At the r²SCAN level, Ti substituting for Sc at the coincidence interface of Al3Sc(111) with Ti(0001) (area per solute 0.87 nm², surface cell ratio 1:4, relative rotation 0°, residual Ti strain -1.6% / -1.6%) (remark: not checked against measurements; an idealized interface, with no sites tried inside the Ti; the conductor would break within itself first) shows an E_seg^FS from substitutional bulk Al3Sc to the Ti fracture surface (negative = favorable) of 2.99 eV.